Simulation summary

| formula | system | functional | remark | result |
|---|---|---|---|---|
| reaction Ru(EtCp)(dmpd)* + H* → Ru(dmpd)* + EtCpH* on Ru(0001) precovered with 5.0 H per nm² | 1.59 nm² cell, EtCpH: 1-ethylcyclopentadiene, dmpd: 2,4-dimethylpentadienyl | harmonic transition-state theory on optB88-vdW//rev-vdW-DF2 | the same calculation in rev-vdW-DF2 missed its lab check on clean surfaces' barriers; the search may have missed a lower arrangement of the layer; the path may rise further; only an estimate, as no saddle converged; may be too fast, as any rise to the separated fragments isn't counted | log10(k_f/s⁻¹) at 200 °C, per site at unit coverages 2.1; log10(k_f/s⁻¹) at 300 °C, per site at unit coverages 4.0; log10(k_f/s⁻¹) at 400 °C, per site at unit coverages 5.3 |
| reaction MoCp(CO)2(NO)* + O* → Mo(cyclo[CCHCHCHCH])(CO)2(NO)* + OH* on Mo(321) | - | harmonic transition-state theory on r2SCAN+rVV10//rev-vdW-DF2 | the same calculation in rev-vdW-DF2 missed its lab check on barriers | log10(k_f/s⁻¹) at 200 °C, per site at unit coverages -7.9; log10(k_f/s⁻¹) at 300 °C, per site at unit coverages -4.3; log10(k_f/s⁻¹) at 400 °C, per site at unit coverages -1.7; log10 of the backward rate constant in site⁻¹ s⁻¹ at 300 °C and unit coverages -3.7 |